| Crystal | Symmetry | System | Method | Result |
|---|---|---|---|---|
| Pt4Ru5 | I4/mmm | +3% uniaxial strain along [110] | SevenNet-l3i5 (machine-learned potential) | ΔE vs. the undeformed cell 6.491 meV atom⁻¹; uniaxial tensile stress (negative in compression) 4.846 GPa |
| ZrS | P-62m | - | r²SCAN | density of states within about 0.2 eV of the Fermi energy 0.290 states/eV per atom; G_VRH 56.70 GPa; VRH-averaged elastic modulus E 147.5 GPa; C11 178.5 GPa; C12 102.8 GPa; C13 79.98 GPa |